DFT results

| Compound | Symmetry | Case | Functional | Result |
|---|---|---|---|---|
| MoPd3 | R-3m | +2.25% shear strain between [1-100] and [11-20] | r2SCAN+rVV10 | N(E) within ~0.2 eV of E_F 0.953 states/eV per atom; mean Fermi velocity ⟨v_F⟩ 4.188 10⁵ m/s; E(ε) − E(0) 1.246 meV atom⁻¹; shear stress τ 0.972 GPa |
| CaCu2Zr | P4/mmm | - | r²SCAN | N(E) within ~0.2 eV of E_F 0.875 states/eV per atom; direction-averaged Drude plasma frequency 4.141 eV; in-plane Drude plasma frequency 4.813 eV; bulk resistivity × MFP, directional mean 12.69 10⁻¹⁶ Ω m²; resistivity–mean free path product in the basal plane 9.609 10⁻¹⁶ Ω m²; c-axis resistivity scaling figure of merit (ρ_0λ) 35.32 10⁻¹⁶ Ω m² |